We ran r2SCAN on Mn substituting for Al at the coincidence interface of Al-terminated θ-CuAl2(001) with Ti(0001) (energetically preferred site, coverage of one solute per 1.08 nm², surface cells matched 3:15, misorientation 15°, Ti in-plane strains 0.1% and -3.6%) (remark: an idealized interface, with no sites tried inside the Ti; the partner has distorted; the host has moments that may be an artifact; the interface was relaxed in a higher electronic state) and found that its distance between the manganese solute and its closest copper neighbor is 2.61 Å, its distance between the manganese solute and its closest aluminum neighbor is 2.69 Å, its Hirshfeld magnetic moment of the Mn solute is 3.77 μ_B and its Voronoi volume of the Mn solute is 15.6 Å^3.